Formula & Space group & Case & Theory & Remark & Highest phonon wavenumber at q = 0 (without LO–TO splitting) [1/cm] \\
\hline
Al2S2Se & I41md & - & DFT-r2SCAN & without LO-TO splitting & 506 \\
RuCuGa$_2$ & P4/mmm & - & DFT-PBEsol & without LO-TO splitting & 248 \\
ordered Mg$_{0.5}$Hg$_{0.5}$Se$_{0.75}$Te$_{0.25}$ & P3m1 & - & DFT-r2SCAN & without LO-TO splitting & 308 \\
Cs$_3$Au$_2$Br & Immm & at p = 4 GPa & DFT-r2SCAN & without LO-TO splitting & 129 \\